First-principles data

Sr₂CaO₂ClBr in I4mm, No. 107 / MACE-MPA-0 (machine-learned potential) / frequency of the lowest Γ-point optical mode (negative values denote imaginary frequencies) 34.71 1/cm
Mn₂CoAl in F4̄3m, No. 216 / DFT (PBEsol) (remark: doubtful) / frequency of the lowest Γ-point optical mode (negative values denote imaginary frequencies) 258.0 1/cm
RbAlSi in P-6m2 / PET-MAD-S 1.6 (machine-learned potential) / frequency of the lowest Γ-point optical mode (negative values denote imaginary frequencies) 87.65 1/cm
ScInS₂ in P6₃/mmc, No. 194, (0001) in-plane biaxial strain of -4.5%, no out-of-plane cell relaxation / DFT (PBEsol) / frequency of the lowest Γ-point optical mode (negative values denote imaginary frequencies) 41.86 1/cm